{"formula": "P substituting for Ti at the coincidence interface of C54 TiSi2(001) with Ti-terminated TiN(111)", "case": "most stable site, one solute atom per 1.38 nm², matched at 7:19 surface cells, rotated by 4.2°, TiN strained by -3.1% and -3.6%, with a the shortest axis and c the longest", "xc": "r²SCAN", "remark": "an idealized interface, with no sites tried inside the TiN; the host has moments that may be an artifact; the interface was relaxed in a higher electronic state", "shortest P-Si distance from the solute [Å]": 2.24, "shortest P-Ti distance from the solute [Å]": 2.73, "Bader charge on the P solute atom [e]": -1.54, "volume of the Voronoi polyhedron around the P solute [Å³]": 17.1}